Computed values

Calculations on Ru4Ag2Cu5Ni [Cm] with HSE06 hybrid DFT (remark: doubtful: it includes the strain energy of another functional's geometry) yield an energy relative to the composition-weighted average of Ru₂AgCu₃ and Ru₂AgNi₃ in their Amm2 forms of 44.00 meV per atom.